Simulation summary

PBE+D3(BJ) run on CdGeI4 (space group Pm, No. 6) finished: minimum first-shell distance around I = 2.997 Å, longest I–X distance (X = first-shell neighbor) = 3.014 Å